First-principles data

PET-OMAD-S (machine-learned potential) predicts that Rh3Zn2Sb(11-20) (P-3m1) (6.5 Å film) has a surface energy of 1.28 J/m².
DFT-LDA predicts that Ta3Nb2Se4 (Cm) (remark: doubtful: it includes the strain energy of another functional's geometry) has an energy of mixing from Nb5Se4 and Ta5Se4 in the I4/m structure of 12.76 meV/atom.